Task: estimate the revPBE result for Fe$_{3}$CoPtNi [No. 156].
Answer: density of states within about 0.2 eV of the Fermi level 0.762 states/eV per atom, spin polarisation near the Fermi level -47.69 % and largest spin moment on one atom 2.640 μB

Task: estimate the PBEsol result for ordered CdS$_{0.75}$Se$_{0.25}$ [No. 8].
Answer: calculated band gap 0.86 eV

Q: What does RPBE+D3 give for the (100) CaBe$_{2}$Ge$_{2}$ surface [No. 129] (3.9 Å film) (remark: doubtful: it includes the strain energy of another functional's geometry)?
A: The surface energy is 1.09 J/m2.

Task: estimate the PET-OMAD-S+D3(BJ) (machine-learned potential) result for beta-Ge$_{3}$N$_{4}$ [No. 176].
Answer: volume 12.2 Å³/atom

Task: estimate the LDA result for the (001) anti-rutile Ti$_{2}$N surface (4.5 Å film).
Answer: surface energy 3.16 J/m2

Q: What does PBEsol give for ScVSn2 [Pmn21]?
A: The volume is 20.6 Å³/atom.

Task: estimate the PBEsol result for carbon incorporated on the nitrogen sublattice (C$_{\mathrm{N}}$) (site 2 of 2) in TaNbN [No. 8] (16.7% C).
Answer: lattice constant a 5.281 Å, lattice constant b 9.148 Å, lattice constant c 4.930 Å, mean distance from the doped site to its 6 nearest neighbours 2.154 Å and change in volume per atom 0.653 %

Task: estimate the PET-MAD-S 1.6 (machine-learned potential) result for the (11-20) PdPtF$_{6}$ surface [No. 148] (5.3 Å film).
Answer: surface energy 0.84 J/m2